Ca2ScVO6 (space group P2_1/c, No. 14) by r2SCAN → average on-site IFC (Ca) 117 N/m, average on-site IFC (Sc) 263 N/m, average on-site IFC (V) 342 N/m, average on-site IFC (O) 182 N/m
BaTi4(PO4)6 (space group R-3, No. 148), T = 300 K by r2SCAN → lattice thermal conductivity (k_L) 1.9 W m⁻¹ K⁻¹, phonon thermal conductivity of the isotopically pure crystal 1.9 W m⁻¹ K⁻¹, lattice thermal conductivity at a grain size of 100 nm 1.7 W m⁻¹ K⁻¹, phononic thermal diffusivity 0.93 mm²/s, isochoric heat capacity Cv 2.04 MJ/(m³ K), heat-capacity-weighted anharmonic linewidth-to-frequency ratio in percent 2.6
majindeite (Mg2Mo3O8), T = 300 K by r²SCAN+U → lattice thermal conductivity (k_L) 19 W m⁻¹ K⁻¹, phonon thermal conductivity of the isotopically pure crystal 20 W m⁻¹ K⁻¹, lattice thermal conductivity at a grain size of 100 nm 9.7 W m⁻¹ K⁻¹, phononic thermal diffusivity 7.1 mm²/s, isochoric heat capacity Cv 2.70 MJ/(m³ K), heat-capacity-weighted anharmonic linewidth-to-frequency ratio in percent 0.81
Ca5VO6 (space group C2/m), at 300 K by r²SCAN+U → percentage ratio of third-order to harmonic forces under classical thermal sampling 15, percentage of the inverse lifetime of heat-carrying phonons due to four-phonon collisions 7
RbAgThSe3 (space group Cmcm), at 300 K by r²SCAN+rVV10 → percentage ratio of third-order to harmonic forces under classical thermal sampling 23, percentage of the inverse lifetime of heat-carrying phonons due to four-phonon collisions 16, percentage of lattice thermal conductivity from wave-like tunnelling 6
CsLaCdTe3 (space group Cmcm, No. 63) by r²SCAN+rVV10 → vibrational Helmholtz free energy at 50 K 14 meV/atom, vibrational Helmholtz free energy at 100 K 5 meV/atom, vibrational Helmholtz free energy at 200 K -29 meV/atom, vibrational Helmholtz free energy at 298 K -75 meV/atom, vibrational Helmholtz free energy at 600 K -261 meV/atom, vibrational Helmholtz free energy at 1000 K -568 meV/atom
K2Na4Be2O5 (space group P42/mnm) by r2SCAN → root mean square atomic displacement (K, ∥ c, 298 K) 0.150 angstrom, rms vibrational amplitude of potassium in a direction perpendicular to c at 298 K 0.109 angstrom, root mean square atomic displacement (Na, ∥ c, 298 K) 0.106 angstrom, rms vibrational amplitude of sodium in a direction perpendicular to c at 298 K 0.112 angstrom, root mean square atomic displacement (Be, ∥ c, 298 K) 0.092 angstrom, rms vibrational amplitude of beryllium in a direction perpendicular to c at 298 K 0.088 angstrom
Cs2Pb(NO3)2Cl2 (space group I41/amd) by r2SCAN → root mean square atomic displacement (Cs, ∥ c, 298 K) 0.218 angstrom, rms vibrational amplitude of cesium in a direction perpendicular to c at 298 K 0.179 angstrom, root mean square atomic displacement (Pb, ∥ c, 298 K) 0.150 angstrom, rms vibrational amplitude of lead in a direction perpendicular to c at 298 K 0.116 angstrom, root mean square atomic displacement (N, ∥ c, 298 K) 0.154 angstrom, rms vibrational amplitude of nitrogen in a direction perpendicular to c at 298 K 0.145 angstrom